Simulation summary

With r2SCAN, we obtain for a Ga vacancy with added H near the interface of amorphous SiO2 on β-Ga2O3(-201) (2.5 Å inside β-phase Ga$_2$O$_3$ from interface #1) (remark: one site in one model; includes a wider rearrangement of the stack; not checked against measurements) a binding energy (positive if bound) relative to interstitial H 5.2 Å into the β-Ga2O3 (Fermi level at the VBM of β-Ga2O3) of 0.39 eV.